Relaxed structures from a DFT study of these cases:
- a 2-atom Mn cluster on TiN(111), with a full layer of F in the places of the next N
- a single Mn adatom on TiN(111), with a full layer of F in the places of the next N
- a 3-atom Mn cluster on TiN(111), with a full layer of F in the places of the next N
- a 4-atom Mn cluster on TiN(111), with a full layer of F in the places of the next N
- a 5-atom Mn cluster on TiN(111), with a full layer of F in the places of the next N
- a 6-atom Mn cluster on TiN(111), with a full layer of F in the places of the next N

They can include metastable forms and reference structures, such as a clean host or a free molecule. Learned potentials proposed many of the starting structures, and made any amorphous part.

A slab (F12MnN36O12Ti48, net moment 5 μB), relaxed in r2SCAN+rVV10 with the first 48 atoms held:
109
Lattice="10.3475 0 0 -5.1737 8.9612 0 0 0 27.9" pbc="T T F"
O 1.725 0 2
O 6.898 0 2
O -0.862 1.494 2
O 4.311 1.494 2
O 1.725 2.987 2
O 6.898 2.987 2
O -0.862 4.481 2
O 4.311 4.481 2
O -3.449 5.974 2
O 1.725 5.974 2
O -0.862 7.468 2
O 4.311 7.468 2
Ti 3.449 0 2.95
Ti 8.623 0 2.95
Ti 0.862 1.494 2.95
Ti 6.036 1.494 2.95
Ti -1.725 2.987 2.95
Ti 3.449 2.987 2.95
Ti 0.862 4.481 2.95
Ti 6.036 4.481 2.95
Ti -1.725 5.974 2.95
Ti 3.449 5.974 2.95
Ti -4.312 7.468 2.95
Ti 0.862 7.468 2.95
N 0 0 4.17
N 5.174 0 4.17
N 2.587 1.494 4.17
N 7.761 1.494 4.17
N 0 2.987 4.17
N 5.174 2.987 4.17
N -2.587 4.481 4.17
N 2.587 4.481 4.17
N 0 5.974 4.17
N 5.174 5.974 4.17
N -2.587 7.468 4.17
N 2.587 7.468 4.17
Ti 1.725 0 5.389
Ti 6.898 0 5.389
Ti -0.862 1.494 5.389
Ti 4.311 1.494 5.389
Ti 1.725 2.987 5.389
Ti 6.898 2.987 5.389
Ti -0.862 4.481 5.389
Ti 4.311 4.481 5.389
Ti -3.449 5.974 5.389
Ti 1.725 5.974 5.389
Ti -0.862 7.468 5.389
Ti 4.311 7.468 5.389
N 3.449 0 6.625
N 8.623 0 6.624
N 0.863 1.494 6.625
N 6.036 1.494 6.625
N -1.725 2.988 6.625
N 3.449 2.987 6.624
N 0.863 4.481 6.625
N 6.036 4.481 6.625
N -1.725 5.974 6.624
N 3.449 5.975 6.625
N -4.311 7.468 6.625
N 0.863 7.468 6.625
Ti -0.001 0.001 7.873
Ti 5.173 0 7.874
Ti 2.588 1.495 7.872
Ti 7.762 1.493 7.872
Ti 0 2.987 7.873
Ti 5.172 2.988 7.873
Ti -2.586 4.482 7.873
Ti 2.588 4.48 7.873
Ti -0.001 5.975 7.873
Ti 5.173 5.974 7.872
Ti -2.585 7.467 7.873
Ti 2.588 7.469 7.873
N 1.725 0 9.085
N 6.9 0 9.082
N -0.863 1.493 9.079
N 4.311 1.495 9.081
N 1.726 2.986 9.082
N 6.899 2.989 9.085
N -0.863 4.481 9.08
N 4.311 4.48 9.079
N -3.448 5.974 9.082
N 1.725 5.975 9.085
N -0.863 7.468 9.08
N 4.31 7.469 9.08
Ti 3.454 0.001 10.168
Ti 8.625 0.002 10.169
Ti 0.858 1.496 10.169
Ti 6.035 1.493 10.168
Ti -1.719 2.986 10.169
Ti 3.451 2.988 10.169
Ti 0.86 4.477 10.168
Ti 6.031 4.484 10.169
Ti -1.722 5.974 10.168
Ti 3.455 5.973 10.169
Ti 0.859 7.47 10.168
Ti 6.031 7.465 10.168
F 0.001 0 11.421
F 5.176 0.004 11.426
F 2.587 1.493 11.418
F 7.76 1.495 11.419
F 0.001 2.988 11.425
F 5.176 2.987 11.421
F -2.587 4.481 11.417
F 2.586 4.481 11.419
F 0.003 5.971 11.422
F 5.174 5.975 11.426
F -2.592 7.469 11.419
F 2.586 7.468 11.417
Mn -0.913 7.442 14.553

A slab (F12MnN36O12Ti48, net moment 5.2 μB), relaxed in r2SCAN+rVV10 with the first 48 atoms held:
109
Lattice="10.3475 0 0 -5.1737 8.9612 0 0 0 27.9" pbc="T T F"
O 1.725 0 2
O 6.898 0 2
O -0.862 1.494 2
O 4.311 1.494 2
O 1.725 2.987 2
O 6.898 2.987 2
O -0.862 4.481 2
O 4.311 4.481 2
O -3.449 5.974 2
O 1.725 5.974 2
O -0.862 7.468 2
O 4.311 7.468 2
Ti 3.449 0 2.95
Ti 8.623 0 2.95
Ti 0.862 1.494 2.95
Ti 6.036 1.494 2.95
Ti -1.725 2.987 2.95
Ti 3.449 2.987 2.95
Ti 0.862 4.481 2.95
Ti 6.036 4.481 2.95
Ti -1.725 5.974 2.95
Ti 3.449 5.974 2.95
Ti -4.312 7.468 2.95
Ti 0.862 7.468 2.95
N 0 0 4.17
N 5.174 0 4.17
N 2.587 1.494 4.17
N 7.761 1.494 4.17
N 0 2.987 4.17
N 5.174 2.987 4.17
N -2.587 4.481 4.17
N 2.587 4.481 4.17
N 0 5.974 4.17
N 5.174 5.974 4.17
N -2.587 7.468 4.17
N 2.587 7.468 4.17
Ti 1.725 0 5.389
Ti 6.898 0 5.389
Ti -0.862 1.494 5.389
Ti 4.311 1.494 5.389
Ti 1.725 2.987 5.389
Ti 6.898 2.987 5.389
Ti -0.862 4.481 5.389
Ti 4.311 4.481 5.389
Ti -3.449 5.974 5.389
Ti 1.725 5.974 5.389
Ti -0.862 7.468 5.389
Ti 4.311 7.468 5.389
N 3.449 0.001 6.625
N 8.623 0 6.625
N 0.862 1.494 6.624
N 6.035 1.494 6.625
N -1.725 2.987 6.625
N 3.449 2.987 6.625
N 0.862 4.481 6.625
N 6.036 4.481 6.624
N -1.724 5.974 6.625
N 3.45 5.974 6.625
N -4.311 7.468 6.625
N 0.862 7.468 6.624
Ti 0.001 0.001 7.874
Ti 2.585 1.494 7.873
Ti 7.761 1.494 7.873
Ti -0.001 2.987 7.875
Ti 5.175 2.988 7.874
Ti -2.586 4.479 7.875
Ti 2.587 4.483 7.875
Ti 0.001 5.975 7.873
Ti 5.175 5.973 7.873
Ti -2.585 7.469 7.875
Ti 2.586 7.465 7.875
Ti -0.002 8.959 7.874
N 1.724 0.001 9.08
N 6.898 0 9.08
N -0.861 1.494 9.08
N 4.311 1.494 9.085
N 1.725 2.985 9.079
N 6.898 2.988 9.08
N -0.862 4.481 9.089
N 4.313 4.481 9.081
N 1.724 5.975 9.083
N 6.896 5.973 9.079
N -0.861 7.468 9.084
N 4.312 7.468 9.085
Ti 8.624 0.005 10.169
Ti 0.861 1.49 10.17
Ti 6.04 1.497 10.169
Ti 3.45 2.99 10.17
Ti 8.619 2.981 10.17
Ti 0.874 4.47 10.16
Ti 6.034 4.478 10.17
Ti -1.74 5.979 10.16
Ti 3.449 5.97 10.169
Ti -4.309 7.47 10.17
Ti 0.868 7.478 10.162
Ti -1.728 8.959 10.169
F 5.176 -0.001 11.424
F 2.588 1.493 11.422
F 7.761 1.493 11.429
F 0.001 2.994 11.427
F 5.173 2.986 11.425
F -2.582 4.485 11.428
F 2.582 4.481 11.434
F 5.172 5.975 11.421
F -2.584 7.463 11.434
F 2.586 7.469 11.424
F 5.173 8.96 11.425
F -0.002 5.97 11.517
Mn -0.065 5.861 13.802

A slab (F12MnN36O12Ti48, net moment 3.1 μB), relaxed in r2SCAN+rVV10 with the first 48 atoms held:
109
Lattice="10.3475 0 0 -5.1737 8.9612 0 0 0 27.9" pbc="T T F"
O 1.725 0 2
O 6.898 0 2
O -0.862 1.494 2
O 4.311 1.494 2
O 1.725 2.987 2
O 6.898 2.987 2
O -0.862 4.481 2
O 4.311 4.481 2
O -3.449 5.974 2
O 1.725 5.974 2
O -0.862 7.468 2
O 4.311 7.468 2
Ti 3.449 0 2.95
Ti 8.623 0 2.95
Ti 0.862 1.494 2.95
Ti 6.036 1.494 2.95
Ti -1.725 2.987 2.95
Ti 3.449 2.987 2.95
Ti 0.862 4.481 2.95
Ti 6.036 4.481 2.95
Ti -1.725 5.974 2.95
Ti 3.449 5.974 2.95
Ti -4.312 7.468 2.95
Ti 0.862 7.468 2.95
N 0 0 4.17
N 5.174 0 4.17
N 2.587 1.494 4.17
N 7.761 1.494 4.17
N 0 2.987 4.17
N 5.174 2.987 4.17
N -2.587 4.481 4.17
N 2.587 4.481 4.17
N 0 5.974 4.17
N 5.174 5.974 4.17
N -2.587 7.468 4.17
N 2.587 7.468 4.17
Ti 1.725 0 5.389
Ti 6.898 0 5.389
Ti -0.862 1.494 5.389
Ti 4.311 1.494 5.389
Ti 1.725 2.987 5.389
Ti 6.898 2.987 5.389
Ti -0.862 4.481 5.389
Ti 4.311 4.481 5.389
Ti -3.449 5.974 5.389
Ti 1.725 5.974 5.389
Ti -0.862 7.468 5.389
Ti 4.311 7.468 5.389
N 3.436 0.006 6.622
N 8.623 0.001 6.625
N 0.866 1.503 6.625
N 6.036 1.495 6.631
N -1.715 2.977 6.625
N 3.447 2.984 6.627
N 0.865 4.478 6.633
N 6.038 4.477 6.62
N -1.727 5.971 6.622
N 3.45 5.985 6.618
N -4.312 7.471 6.63
N 0.862 7.466 6.617
Ti 2.605 4.494 7.845
Ti 7.767 4.462 7.839
Ti -0.021 8.95 7.838
Ti 0.001 0.03 7.852
Ti 2.575 1.499 7.889
Ti 7.764 1.495 7.871
Ti 0.007 2.98 7.906
Ti 5.171 2.991 7.883
Ti -0.008 5.983 7.867
Ti 5.163 5.957 7.858
Ti -2.573 7.46 7.878
Ti 2.579 7.465 7.875
N 4.315 4.479 9.018
N -0.869 7.47 9.03
N 1.725 0.024 9.106
N -0.838 1.49 9.081
N 4.301 1.501 9.093
N 1.704 2.944 9.143
N 6.888 3.01 9.099
N -0.869 4.472 9.087
N -3.434 5.954 9.085
N 1.748 5.992 9.089
N 4.295 7.465 9.071
N 1.725 8.953 9.083
Ti -4.326 7.503 10.14
Ti 8.683 0.012 10.206
Ti 6.039 1.48 10.159
Ti 8.625 2.951 10.177
Ti 3.459 3.055 10.171
Ti 0.884 4.509 10.156
Ti 5.998 4.493 10.165
Ti 3.478 5.913 10.186
Ti -1.688 5.992 10.156
Ti 0.799 7.48 10.159
Ti -1.684 8.933 10.17
Ti 0.77 1.386 10.403
F 5.189 0.012 11.448
F 2.697 1.514 11.37
F 7.714 1.486 11.442
F 5.189 2.988 11.428
F -0.035 3.137 11.406
F 7.735 4.5 11.382
F 0.005 5.977 11.434
F -2.57 7.424 11.426
F 2.527 7.433 11.387
F 2.569 4.491 11.47
F 5.04 6.303 11.724
Mn 5.064 8.236 12.331
F 0.483 0.99 12.531

A slab (F12MnN36O12Ti48, net moment 5 μB), relaxed in r2SCAN+rVV10 with the first 48 atoms held:
109
Lattice="10.3475 0 0 -5.1737 8.9612 0 0 0 27.9" pbc="T T F"
O 1.725 0 2
O 6.898 0 2
O -0.862 1.494 2
O 4.311 1.494 2
O 1.725 2.987 2
O 6.898 2.987 2
O -0.862 4.481 2
O 4.311 4.481 2
O -3.449 5.974 2
O 1.725 5.974 2
O -0.862 7.468 2
O 4.311 7.468 2
Ti 3.449 0 2.95
Ti 8.623 0 2.95
Ti 0.862 1.494 2.95
Ti 6.036 1.494 2.95
Ti -1.725 2.987 2.95
Ti 3.449 2.987 2.95
Ti 0.862 4.481 2.95
Ti 6.036 4.481 2.95
Ti -1.725 5.974 2.95
Ti 3.449 5.974 2.95
Ti -4.312 7.468 2.95
Ti 0.862 7.468 2.95
N 0 0 4.17
N 5.174 0 4.17
N 2.587 1.494 4.17
N 7.761 1.494 4.17
N 0 2.987 4.17
N 5.174 2.987 4.17
N -2.587 4.481 4.17
N 2.587 4.481 4.17
N 0 5.974 4.17
N 5.174 5.974 4.17
N -2.587 7.468 4.17
N 2.587 7.468 4.17
Ti 1.725 0 5.389
Ti 6.898 0 5.389
Ti -0.862 1.494 5.389
Ti 4.311 1.494 5.389
Ti 1.725 2.987 5.389
Ti 6.898 2.987 5.389
Ti -0.862 4.481 5.389
Ti 4.311 4.481 5.389
Ti -3.449 5.974 5.389
Ti 1.725 5.974 5.389
Ti -0.862 7.468 5.389
Ti 4.311 7.468 5.389
N 3.449 0 6.626
N 8.623 0 6.624
N 0.862 1.493 6.625
N 6.036 1.494 6.624
N -1.724 2.987 6.626
N 3.45 2.988 6.624
N 0.862 4.481 6.624
N 6.036 4.48 6.625
N -1.724 5.975 6.624
N 3.449 5.974 6.626
N -4.311 7.469 6.624
N 0.862 7.467 6.625
Ti 0 0 7.873
Ti 5.176 0.001 7.873
Ti 2.586 1.496 7.872
Ti 7.76 1.492 7.872
Ti 0.002 2.988 7.874
Ti 5.174 2.987 7.873
Ti -2.587 4.483 7.873
Ti 2.586 4.479 7.873
Ti 0 5.974 7.872
Ti 5.176 5.975 7.872
Ti -2.588 7.466 7.874
Ti 2.586 7.47 7.874
N 1.723 0 9.085
N 6.898 0.001 9.076
N -0.861 1.492 9.085
N 4.312 1.496 9.082
N 1.725 2.988 9.075
N 6.897 2.987 9.084
N -0.861 4.483 9.082
N 4.312 4.479 9.084
N -3.449 5.974 9.075
N 1.723 5.974 9.085
N -0.862 7.466 9.084
N 4.313 7.47 9.083
Ti 3.45 0.003 10.169
Ti 0.869 1.502 10.169
Ti 6.038 1.486 10.169
Ti -1.724 2.99 10.168
Ti 3.441 2.985 10.17
Ti 0.865 4.474 10.169
Ti 6.04 4.489 10.169
Ti -1.731 5.973 10.169
Ti 3.452 5.975 10.168
Ti 0.865 7.475 10.169
Ti 6.039 7.459 10.169
Ti 3.441 8.96 10.168
F 0.004 0.001 11.412
F 5.171 0 11.425
F 2.588 1.492 11.426
F 7.76 1.5 11.423
F -0.002 2.987 11.425
F 5.174 2.988 11.411
F -2.586 4.479 11.425
F 2.588 4.483 11.422
F 0 5.975 11.412
F 5.172 5.974 11.426
F -2.585 7.47 11.421
F 2.586 7.463 11.425
Mn 8.674 0.093 14.557

A slab (F12MnN36O12Ti48, net moment 5.2 μB), relaxed in RPBE with the first 48 atoms held:
109
Lattice="10.3475 0 0 -5.1737 8.9612 0 0 0 27.9" pbc="T T F"
O 1.725 0 2
O 6.898 0 2
O -0.862 1.494 2
O 4.311 1.494 2
O 1.725 2.987 2
O 6.898 2.987 2
O -0.862 4.481 2
O 4.311 4.481 2
O -3.449 5.974 2
O 1.725 5.974 2
O -0.862 7.468 2
O 4.311 7.468 2
Ti 3.449 0 2.95
Ti 8.623 0 2.95
Ti 0.862 1.494 2.95
Ti 6.036 1.494 2.95
Ti -1.725 2.987 2.95
Ti 3.449 2.987 2.95
Ti 0.862 4.481 2.95
Ti 6.036 4.481 2.95
Ti -1.725 5.974 2.95
Ti 3.449 5.974 2.95
Ti -4.312 7.468 2.95
Ti 0.862 7.468 2.95
N 0 0 4.17
N 5.174 0 4.17
N 2.587 1.494 4.17
N 7.761 1.494 4.17
N 0 2.987 4.17
N 5.174 2.987 4.17
N -2.587 4.481 4.17
N 2.587 4.481 4.17
N 0 5.974 4.17
N 5.174 5.974 4.17
N -2.587 7.468 4.17
N 2.587 7.468 4.17
Ti 1.725 0 5.389
Ti 6.898 0 5.389
Ti -0.862 1.494 5.389
Ti 4.311 1.494 5.389
Ti 1.725 2.987 5.389
Ti 6.898 2.987 5.389
Ti -0.862 4.481 5.389
Ti 4.311 4.481 5.389
Ti -3.449 5.974 5.389
Ti 1.725 5.974 5.389
Ti -0.862 7.468 5.389
Ti 4.311 7.468 5.389
N 3.449 0 6.657
N 8.622 -0.001 6.661
N 0.862 1.495 6.66
N 6.036 1.492 6.66
N -1.724 2.988 6.657
N 3.449 2.987 6.661
N 0.863 4.479 6.661
N 6.037 4.481 6.66
N -1.726 5.974 6.661
N 3.45 5.974 6.657
N -4.311 7.467 6.66
N 0.863 7.469 6.66
Ti 0.001 0.002 7.924
Ti 2.588 1.49 7.92
Ti 7.763 1.499 7.919
Ti -0.006 2.987 7.928
Ti 5.175 2.988 7.924
Ti -2.584 4.476 7.928
Ti 2.59 4.486 7.927
Ti 0.001 5.975 7.916
Ti 5.17 5.973 7.92
Ti -2.584 7.473 7.927
Ti 2.588 7.462 7.928
Ti -0.006 8.96 7.928
N 1.727 0.001 9.152
N -0.862 1.496 9.154
N 4.311 1.492 9.159
N 1.722 2.991 9.175
N 6.9 2.988 9.153
N -0.864 4.478 9.162
N 4.311 4.483 9.154
N -3.445 5.974 9.175
N 1.728 5.974 9.153
N -0.864 7.471 9.154
N 4.31 7.466 9.159
N 1.722 8.957 9.173
Ti 3.444 0 10.268
Ti 8.637 0.008 10.268
Ti 0.857 1.477 10.269
Ti 6.036 1.51 10.268
Ti 3.464 2.988 10.269
Ti 8.617 2.979 10.269
Ti 0.859 4.498 10.269
Ti 6.025 4.467 10.269
Ti -1.708 5.979 10.268
Ti 3.451 5.97 10.269
Ti -4.317 7.482 10.269
Ti 0.853 7.45 10.266
F 10.346 -0.001 11.599
F 2.586 1.497 11.576
F 7.759 1.49 11.585
F 0.004 2.993 11.574
F 5.173 2.985 11.599
F -2.584 4.487 11.575
F 2.582 4.478 11.583
F 5.177 5.975 11.574
F -2.586 7.463 11.584
F 2.578 7.469 11.579
F 0.005 8.953 11.578
F 0 5.977 11.707
Mn 0.047 6.08 14.264

A slab (F12MnN36O12Ti48, net moment 5.3 μB), relaxed in PBEsol with the first 48 atoms held:
109
Lattice="10.3475 0 0 -5.1737 8.9612 0 0 0 27.9" pbc="T T F"
O 1.725 0 2
O 6.898 0 2
O -0.862 1.494 2
O 4.311 1.494 2
O 1.725 2.987 2
O 6.898 2.987 2
O -0.862 4.481 2
O 4.311 4.481 2
O -3.449 5.974 2
O 1.725 5.974 2
O -0.862 7.468 2
O 4.311 7.468 2
Ti 3.449 0 2.95
Ti 8.623 0 2.95
Ti 0.862 1.494 2.95
Ti 6.036 1.494 2.95
Ti -1.725 2.987 2.95
Ti 3.449 2.987 2.95
Ti 0.862 4.481 2.95
Ti 6.036 4.481 2.95
Ti -1.725 5.974 2.95
Ti 3.449 5.974 2.95
Ti -4.312 7.468 2.95
Ti 0.862 7.468 2.95
N 0 0 4.17
N 5.174 0 4.17
N 2.587 1.494 4.17
N 7.761 1.494 4.17
N 0 2.987 4.17
N 5.174 2.987 4.17
N -2.587 4.481 4.17
N 2.587 4.481 4.17
N 0 5.974 4.17
N 5.174 5.974 4.17
N -2.587 7.468 4.17
N 2.587 7.468 4.17
Ti 1.725 0 5.389
Ti 6.898 0 5.389
Ti -0.862 1.494 5.389
Ti 4.311 1.494 5.389
Ti 1.725 2.987 5.389
Ti 6.898 2.987 5.389
Ti -0.862 4.481 5.389
Ti 4.311 4.481 5.389
Ti -3.449 5.974 5.389
Ti 1.725 5.974 5.389
Ti -0.862 7.468 5.389
Ti 4.311 7.468 5.389
N 3.449 0.001 6.613
N 8.623 0 6.612
N 0.862 1.494 6.612
N 6.035 1.494 6.612
N -1.725 2.986 6.613
N 3.449 2.988 6.613
N 0.862 4.481 6.613
N 6.036 4.481 6.612
N -1.724 5.974 6.613
N 3.45 5.974 6.613
N -4.311 7.468 6.612
N 0.862 7.467 6.613
Ti 0 0.001 7.848
Ti 2.586 1.495 7.85
Ti 7.76 1.492 7.849
Ti -0.002 2.988 7.849
Ti 5.174 2.988 7.848
Ti -2.585 4.479 7.849
Ti 2.587 4.484 7.849
Ti 5.176 5.974 7.849
Ti -2.585 7.469 7.849
Ti 2.586 7.465 7.849
Ti -0.002 8.96 7.849
Ti 0 5.975 7.851
N 6.899 0.001 9.047
N 1.725 2.986 9.047
N 6.897 5.974 9.047
N 1.725 0 9.05
N -0.862 1.494 9.05
N 4.311 1.494 9.053
N 6.898 2.987 9.05
N -0.861 4.483 9.059
N 4.312 4.481 9.05
N 1.722 5.975 9.057
N -0.861 7.466 9.057
N 4.311 7.468 9.053
Ti 3.448 -0.001 10.125
Ti 8.624 0.003 10.124
Ti 0.862 1.491 10.125
Ti 6.038 1.496 10.125
Ti 3.45 2.988 10.125
Ti 8.621 2.985 10.125
Ti 0.875 4.463 10.116
Ti 6.035 4.479 10.125
Ti -1.747 5.976 10.116
Ti 3.449 5.973 10.125
Ti -4.311 7.47 10.124
Ti 0.873 7.486 10.116
F 0 0 11.384
F 2.588 1.493 11.382
F 7.762 1.496 11.385
F 0.001 2.992 11.39
F 5.174 2.987 11.384
F -2.583 4.484 11.391
F 2.583 4.481 11.394
F 5.173 5.975 11.382
F -2.584 7.464 11.394
F 2.583 7.467 11.391
F 0.001 8.957 11.391
F 0 5.974 11.5
Mn 0.001 5.972 13.7

A slab (F12Mn2N36O12Ti48, net moment 10.9 μB), relaxed in r2SCAN+rVV10 with the first 48 atoms held:
110
Lattice="10.3475 0 0 -5.1737 8.9612 0 0 0 27.9" pbc="T T F"
O 1.725 0 2
O 6.898 0 2
O -0.862 1.494 2
O 4.311 1.494 2
O 1.725 2.987 2
O 6.898 2.987 2
O -0.862 4.481 2
O 4.311 4.481 2
O -3.449 5.974 2
O 1.725 5.974 2
O -0.862 7.468 2
O 4.311 7.468 2
Ti 3.449 0 2.95
Ti 8.623 0 2.95
Ti 0.862 1.494 2.95
Ti 6.036 1.494 2.95
Ti -1.725 2.987 2.95
Ti 3.449 2.987 2.95
Ti 0.862 4.481 2.95
Ti 6.036 4.481 2.95
Ti -1.725 5.974 2.95
Ti 3.449 5.974 2.95
Ti -4.312 7.468 2.95
Ti 0.862 7.468 2.95
N 0 0 4.17
N 5.174 0 4.17
N 2.587 1.494 4.17
N 7.761 1.494 4.17
N 0 2.987 4.17
N 5.174 2.987 4.17
N -2.587 4.481 4.17
N 2.587 4.481 4.17
N 0 5.974 4.17
N 5.174 5.974 4.17
N -2.587 7.468 4.17
N 2.587 7.468 4.17
Ti 1.725 0 5.389
Ti 6.898 0 5.389
Ti -0.862 1.494 5.389
Ti 4.311 1.494 5.389
Ti 1.725 2.987 5.389
Ti 6.898 2.987 5.389
Ti -0.862 4.481 5.389
Ti 4.311 4.481 5.389
Ti -3.449 5.974 5.389
Ti 1.725 5.974 5.389
Ti -0.862 7.468 5.389
Ti 4.311 7.468 5.389
N 3.452 0.001 6.625
N 8.623 0.001 6.637
N 0.861 1.497 6.625
N 6.034 1.49 6.626
N -1.722 2.986 6.625
N 3.449 2.986 6.637
N 0.861 4.476 6.624
N 6.032 4.484 6.625
N -1.725 5.974 6.634
N 3.454 5.974 6.625
N 0.861 7.471 6.624
N 6.032 7.465 6.625
Ti 0.01 0 7.872
Ti 5.173 0 7.871
Ti 2.581 1.485 7.875
Ti 7.754 1.502 7.875
Ti -0.001 2.989 7.87
Ti 5.183 2.986 7.872
Ti 2.582 4.49 7.872
Ti 7.752 4.471 7.868
Ti 0.012 5.974 7.867
Ti 5.176 5.975 7.872
Ti -2.597 7.478 7.868
Ti 2.583 7.458 7.871
N 1.729 0.009 9.006
N 6.902 2.978 9.006
N 1.712 5.974 9.002
N 6.882 0.003 9.111
N -0.861 1.514 9.115
N 4.314 1.474 9.113
N 1.708 2.985 9.112
N -0.849 4.464 9.101
N 4.327 4.495 9.12
N 6.875 5.974 9.119
N -0.85 7.484 9.104
N 4.327 7.453 9.118
Ti -1.711 5.972 10.128
Ti 3.378 0 10.186
Ti 0.896 1.429 10.188
Ti 6.068 1.559 10.187
Ti 3.448 2.985 10.173
Ti 8.552 2.992 10.186
Ti 6.085 4.395 10.172
Ti 0.902 4.539 10.182
Ti 3.347 5.977 10.165
Ti 0.906 7.41 10.182
Ti -4.265 7.553 10.171
Ti 3.447 8.96 10.173
F -0.006 2.994 11.369
F -0.006 8.955 11.369
F 2.602 1.513 11.475
F 7.775 1.475 11.472
F 5.152 3.012 11.491
F 2.61 4.471 11.482
F -0.058 5.974 11.485
F 5.142 5.975 11.467
F 2.61 7.478 11.485
F 5.152 8.937 11.491
F -2.569 4.587 11.588
F -2.57 7.364 11.584
Mn -2.454 5.976 13.409
Mn 5.039 5.973 13.638

A slab (F12Mn2N36O12Ti48, net moment 10.9 μB), relaxed in r2SCAN+rVV10 with the first 48 atoms held:
110
Lattice="10.3475 0 0 -5.1737 8.9612 0 0 0 27.9" pbc="T T F"
O 1.725 0 2
O 6.898 0 2
O -0.862 1.494 2
O 4.311 1.494 2
O 1.725 2.987 2
O 6.898 2.987 2
O -0.862 4.481 2
O 4.311 4.481 2
O -3.449 5.974 2
O 1.725 5.974 2
O -0.862 7.468 2
O 4.311 7.468 2
Ti 3.449 0 2.95
Ti 8.623 0 2.95
Ti 0.862 1.494 2.95
Ti 6.036 1.494 2.95
Ti -1.725 2.987 2.95
Ti 3.449 2.987 2.95
Ti 0.862 4.481 2.95
Ti 6.036 4.481 2.95
Ti -1.725 5.974 2.95
Ti 3.449 5.974 2.95
Ti -4.312 7.468 2.95
Ti 0.862 7.468 2.95
N 0 0 4.17
N 5.174 0 4.17
N 2.587 1.494 4.17
N 7.761 1.494 4.17
N 0 2.987 4.17
N 5.174 2.987 4.17
N -2.587 4.481 4.17
N 2.587 4.481 4.17
N 0 5.974 4.17
N 5.174 5.974 4.17
N -2.587 7.468 4.17
N 2.587 7.468 4.17
Ti 1.725 0 5.389
Ti 6.898 0 5.389
Ti -0.862 1.494 5.389
Ti 4.311 1.494 5.389
Ti 1.725 2.987 5.389
Ti 6.898 2.987 5.389
Ti -0.862 4.481 5.389
Ti 4.311 4.481 5.389
Ti -3.449 5.974 5.389
Ti 1.725 5.974 5.389
Ti -0.862 7.468 5.389
Ti 4.311 7.468 5.389
N 8.62 0.004 6.625
N 0.864 1.494 6.636
N 6.04 1.493 6.625
N 3.448 2.99 6.626
N 8.621 2.984 6.624
N 0.867 4.482 6.624
N 6.035 4.481 6.635
N -1.726 5.979 6.624
N 3.446 5.97 6.624
N -4.309 7.468 6.624
N 0.862 7.468 6.636
N -1.725 8.96 6.625
Ti 5.17 0.01 7.876
Ti 2.598 1.495 7.877
Ti 7.76 1.494 7.872
Ti -0.005 2.999 7.865
Ti 5.172 2.975 7.872
Ti -2.577 4.483 7.868
Ti 2.586 4.478 7.873
Ti -0.003 5.966 7.872
Ti 5.169 5.984 7.872
Ti -2.589 7.468 7.867
Ti 2.598 7.468 7.87
Ti 5.167 8.953 7.871
N 4.309 1.494 9.017
N -0.856 4.492 9.002
N 4.315 7.458 9.008
N 6.906 0.017 9.116
N 9.467 1.496 9.113
N 1.736 2.999 9.11
N 6.91 2.972 9.118
N 4.293 4.481 9.105
N -3.445 5.992 9.107
N 1.724 5.951 9.114
N -0.877 7.465 9.108
N -3.441 8.949 9.108
Ti 3.486 0.06 10.184
Ti 0.869 1.493 10.16
Ti 5.948 1.494 10.182
Ti 3.488 2.928 10.188
Ti -1.678 3.062 10.152
Ti 0.79 4.471 10.188
Ti 6.02 4.485 10.154
Ti -1.689 5.925 10.169
Ti 3.476 6.038 10.183
Ti 0.866 7.468 10.174
Ti 5.965 7.467 10.181
Ti 3.488 8.876 10.165
F 2.58 4.477 11.37
F -2.588 7.459 11.373
F -0.01 0.047 11.501
F 2.55 1.494 11.472
F 7.835 1.498 11.467
F 5.213 3.018 11.493
F 5.193 5.944 11.474
F 0.001 5.986 11.477
F 2.568 7.478 11.478
F 0.016 8.944 11.474
F -0.059 2.886 11.593
F 7.719 4.495 11.576
Mn 9.131 1.877 13.332
Mn 7.56 4.246 13.743
